Simulation summary

Q: What does PBE give for a (110)-cut slab of Rh (approximately 8 Å thick, with Cu on the outermost Rh sites)?
A: The density of states within about 0.2 eV of the Fermi energy is 1.401 states/eV per atom.

Q: What does r²SCAN+rVV10 give for Nb2Cr2CN in P21/m?
A: The density of states within about 0.4 eV of the Fermi energy is 0.426 states/eV per atom.